AlCsH2(100) (space group No. 63), 5.9 Å slab; DFT (PBEsol); ionisation energy: 1.96 eV
Mg2Cd3SSe4 (space group R3m), (11-20) surface, 4.2 Å film; DFT (PBEsol); ionisation energy: 6.03 eV
Ga2MgGeO6(010) (space group No. 15), 10.4 Å slab; r²SCAN+D3(BJ); ionisation energy: 7.79 eV
ordered In0.5Al0.5Se(11-20) (space group No. 160), 3.7 Å slab; r2SCAN meta-GGA; ionisation energy: 5.89 eV